Calculated properties

epsilon-FeSi
functional: SevenNet-0 (machine-learned potential)
frequency of the lowest Γ-point optical mode (negative values denote imaginary frequencies): 116.8 cm-1